## KIn2Ga (space group F-43m)
GGA-PBEsol results
remark: doubtful: the cell and its end members may not have kept one structure
energy of mixing from KIn3 and KGa3 in the Fm-3m structure: -5.797 meV/atom